Calculated properties

## IrNiFeMo in I-4m2, No. 119
r²SCAN results
E_f: -0.14 eV/atom

## Pd3Zr2Ca in P4/mmm, No. 123
r²SCAN results
G: 30.8 GPa
elastic modulus (E): 83.3 GPa
Poisson ratio: 0.35
mass density: 7.44 g/cm3
bulk modulus: 94.4 GPa
universal elastic anisotropy index: 0.50

## PuAg2LiO4 in P2/m, No. 10
r²SCAN results
energy above the ground-state hull: 28 meV atom⁻¹
cohesion energy: 4.56 eV/atom
mass density: 7.67 g/cm3
ΔE_f with SOC: -1.853 eV/atom

## Hf2MoPd in Fm-3m
r²SCAN results
average volume per atom: 17.8 Å^3/atom

## Rh2SrSi2 in I4/mmm, No. 139
r²SCAN results
V_zz at the Si nucleus: 2.18 ×10²¹ V/m²
asymmetry parameter of the electric field gradient at Si: 0.00

## Ga2ScGe in P4/mmm, No. 123
r²SCAN results
width of the hyperbolic region: 0.00 eV
interband ε_2 averaged over 800–2500 nm: 56

## CeAsO4F in Pnma, No. 62
r²SCAN results
E_f: -2.59 eV/atom

## Ni6EuS8 in R-3, No. 148
r²SCAN results
G: 28.1 GPa
elastic modulus (E): 73.5 GPa
Poisson ratio: 0.31
mass density: 5.09 g/cm3
bulk modulus: 62.7 GPa
universal elastic anisotropy index: 0.67

## ScLa3Ba3Te8 in R-3m, No. 166
r²SCAN+rVV10 results
⟨V_Bader⟩(Ba): 29.6 Å^3
⟨V_Bader⟩(La): 24.5 Å^3
⟨V_Bader⟩(Sc): 12.9 Å^3
⟨V_Bader⟩(Te): 50.0 Å^3

## TaBa2As3 in Cmce, No. 64
r²SCAN+rVV10 results
V_zz at the Ta nucleus: 16.3 ×10²¹ V/m²
asymmetry parameter of the electric field gradient at Ta: 0.57
abs(C_Q) for Ta: 1253 MHz
highest-frequency Ta NQR line: 259 MHz

## Ba2AgPtO6 in I4/m
r²SCAN results
electron occupation of the 2p subshell per oxygen atom: 5.0
DOS-weighted average of E − E_F over occupied O 2p states: -2.64 eV

## Ba2La3Cu2CmO10 in Amm2
r²SCAN+U results
Cm magnetic moment: 6.33 Bohr magnetons

## VCeBr6 in C2/m, No. 12
r²SCAN+U+rVV10 results
CB effective mass m_n* within the layers: 9.3 m_0
electron DOS effective mass: 11 m_0
effective density of states in the conduction band at 300 K: 8.8e+20 per cm³
energy offset of the next same-spin conduction band: 0.01 eV
energy distance to the bottom of the conduction band of opposite spin: 0.39 eV
effective mass (holes): 2.5 m_0

## TaNb3Ni2 in Fmm2
r²SCAN results
C44: 62.0 GPa
C55: 78.2 GPa
C66: 75.1 GPa

## InCu5 in C2/m, No. 12
r²SCAN results
L*: 83
colour parameter a*: 17
color parameter b*: 15
C*_ab: 22

## potassium silver nitrate in P21/c, No. 14
r²SCAN results
ratio of bulk to shear moduli (K/G): 2.48
v_l: 3.52 km s⁻¹
transverse acoustic velocity: 1.80 km s⁻¹
average sound velocity: 2.02 km s⁻¹
characteristic Debye temperature Θ: 251 K
minimum lattice contribution to the thermal conductivity: 0.69 W m-1 K-1